Simulation summary

DFT (PBE) gives the (010) face of FeB-type titanium monosilicide (space group No. 62) (7.2-Å-thick slab) (remark: doubtful: it includes the strain energy of another functional's geometry) a surface energy per unit area of 1.92 J/m2.

DFT (PBE) gives the (010) surface of Mg3Zn3SSe5 (space group Cm) (6.2 Å film) a surface energy per unit area of 0.39 J/m2.

vdW-DF-cx predicts that the (110) surface of YInN2 (space group P4/mmm) (9.6 Å film) (remark: doubtful: it includes the strain energy of another functional's geometry) has a surface energy per unit area of 1.18 J/m2.

In experiments on Al2O3 (phase not stated), the mean surface energy is 0.905 J/m² (face). rigid-ion Morse (force field) gives the (001) surface of theta-Al2O3 (space group C2/m) (16.5 Å film) a surface energy per unit area of 2.47 J/m2.

r2SCAN meta-GGA gives the (010) face of TaVO5 (space group No. 11) (7.5-Å-thick slab) a surface energy per unit area of 0.65 J/m2.

DFT-LDA predicts that the (010) face of AuAl (space group No. 11) (7.0-Å-thick slab) (remark: doubtful: it includes the strain energy of another functional's geometry) has a surface energy per unit area of 1.25 J/m2.

PET-MAD-S 1.6+D3(BJ) (machine-learned potential) predicts that the (100) face of ordered Ga0.8Al0.2As (space group No. 82) (18.2-Å-thick slab) has a surface energy per unit area of 1.31 J/m2.

DFT (PBE) gives the (100) face of Ca2MgPtPd (space group No. 44) (4.3-Å-thick slab) a surface energy per unit area of 0.83 J/m2.

DFT (PBE) gives the (100) surface of BaSrCuO3 (space group Pmmn) (3.7 Å film) a surface energy per unit area of 0.65 J/m2.

r2SCAN meta-GGA gives the (010) surface of Ba3Al2Si2 (space group Immm) (10.2 Å film) (remark: doubtful: it includes the strain energy of another functional's geometry) a surface energy per unit area of 0.76 J/m2.

DFT (PBEsol) predicts that the (010) face of Zr2NbCN2 (space group No. 44) (4.5-Å-thick slab) has a surface energy per unit area of 1.66 J/m2.

WC predicts that the (10-10) face of anti-NiAs-type niobium(III) nitride (5.0-Å-thick slab) (remark: doubtful: it includes the strain energy of another functional's geometry) has a surface energy per unit area of 2.35 J/m2.

EAM (force field) gives the (100) face of ordered W0.6Mo0.4 (space group No. 12) (6.5-Å-thick slab) a surface energy per unit area of 3.01 J/m2.

DFT (PBEsol) gives the (001) surface of ZrTiO4 (space group C2/m) (14.4 Å film) a surface energy per unit area of 1.33 J/m2.

AM05 gives the (110) face of magnesium chromate(VI) (MgCrO4) (space group No. 141) (7.0-Å-thick slab) (remark: doubtful: it includes the strain energy of another functional's geometry) a surface energy per unit area of 0.63 J/m2.

PET-OMat-S (machine-learned potential) predicts that the (100) face of VMnP (space group No. 129) (3.5-Å-thick slab) has a surface energy per unit area of 2.15 J/m2.

Experiment gives NbC (Fm-3m) a mean surface energy of 2.35 J/m². DFT (PBE) predicts that the (001) face of rock-salt columbium carbide (space group No. 225) (8.9-Å-thick slab) (remark: doubtful: it includes the strain energy of another functional's geometry) has a surface energy per unit area of 1.41 J/m2.

DFT (PBEsol) gives the (010) face of Zr2NbN3 (space group No. 71) (6.8-Å-thick slab) (remark: doubtful: it includes the strain energy of another functional's geometry) a surface energy per unit area of 1.62 J/m2.

DFT (PBE) predicts that the (010) face of ordered Ta0.5Nb0.5Sb (space group No. 44) (7.5-Å-thick slab) has a surface energy per unit area of 1.63 J/m2.

In experiments on the (110) surface of InP (F-43m), the surface energy is 0.86 J/m² (single crystal, (110) face, indentation bend fracture). r2SCAN meta-GGA gives the (110) face of zinc-blende indium monophosphide (space group No. 216) (10.5-Å-thick slab) (remark: doubtful: it includes the strain energy of another functional's geometry) a surface energy per unit area of 0.72 J/m2.

PBE+D3(BJ) gives the (110) face of cubic CsO4Cl (11.4-Å-thick slab) (remark: doubtful: the cells may differ in a second way, such as a distortion that only some of them made, so their differences needn't come from the stated change) a surface energy per unit area of 0.24 J/m2.

DFT (PBE) predicts that the (11-20) surface of Pb2SSe (space group R-3m) (8.5 Å film) has a surface energy per unit area of 0.33 J/m2.

DFT-LDA gives the (010) surface of Zn4S3Se (space group Cm) (9.6 Å film) (remark: doubtful: it includes the strain energy of another functional's geometry) a surface energy per unit area of 0.55 J/m2.

DFT (PBEsol) gives the (100) face of IrPdGe (space group No. 129) (9.6-Å-thick slab) a surface energy per unit area of 1.60 J/m2.